Computed values

Compound & Symmetry & Functional & Volume per atom [Å^3/atom] \\
\hline
Ir$_{2}$Si & Pnma & DFT (r2SCAN) & 13.4 \\